Calculated properties

Task: estimate the LDA result for La2Zn2AsP (C2/m).
Answer: density of states within about 0.4 eV of the Fermi energy 0.412 states/eV per atom

Q: What does r2SCAN give for Sc2Co (I4/mcm)?
A: The density of states within about 0.4 eV of the Fermi energy is 1.063 states/eV per atom.

Task: estimate the HSEsol result for the Fe-Pd-Ag compound Fe2Pd3Ag (P4/mmm).
Answer: density of states within about 0.4 eV of the Fermi energy 0.378 states/eV per atom, spin polarization P close to the Fermi level -48.37 % and largest on-site spin moment 3.547 μB

Q: What does HSE03 give for Hf3Ti6CN2 (C2/m)?
A: The density of states within about 0.4 eV of the Fermi energy is 0.482 states/eV per atom.